crystal  functional  smallest cross-interface atomic separation [Å]  interface dipole (ID) [eV]
tetragonal Ba₂SnO₄(001) with a tetragonal TiAl₃(001) overlayer  r2SCAN+rVV10  1.83  3.44